First-principles data

At the vdW-DF level, MgZnSn2O6 in Pm (+1.5% uniaxial strain along [010], other dimensions held) shows a theoretical smallest direct gap of 0.599 eV.
At the GGA-PBEsol level, ordered MgTe0.25Se0.75 in P-43m shows a hole mass (harmonic mean over directions) of 0.461 m_e, a shear modulus (Hill average) of 14.12 GPa, a Young's modulus (Hill average) of 38.31 GPa, an elastic constant C11 of 55.30 GPa and an elastic constant C12 of 39.26 GPa.